Task: estimate the r2SCAN result for Rb2PdH6 in #225.
Answer: electron effective mass m* 0.70 m₀

Q: What does vdW-DF-C09 give for YLuLa2O6 in P-3m1?
A: The electron effective mass m* is 0.47 m₀.